Calculated properties

We ran SevenNet-l3i5+D3(BJ) (machine-learned potential) on tetragonal perovskite BaTiO3 and found that its energy relative to the Amm2 structure is 1.45 meV/atom.